Task: estimate the GLLB-SC result for a (001) slab of scheelite ZrGeO4 (10.5 Å film).
Answer: calculated direct band gap 6.837 eV

Task: estimate the DFT-HSE06 result for a (001) film of YAs (about 12 Å thick, with Lu for the outermost Y).
Answer: calculated E_gap 0.00 eV

Q: What does DFT-PBEsol give for a (110) slab of orthorhombic ordered InTe0.5S0.5 (space group Pmn21) (7.8 Å film)?
A: The mean nearest-neighbour distance is 2.702 angstrom, the extent of the slab's atomic coordinates along the surface normal is 7.555 angstrom and the shortest nearest-neighbor distance is 2.502 angstrom.

Task: estimate the DFT-r2SCAN result for a (100) film of WTaGe2Si2 (about 8 Å thick (on the ordered crystal's own axes), with Pt for the outermost Ge).
Answer: N(E) within ~0.2 eV of EF 0.630 states/eV per atom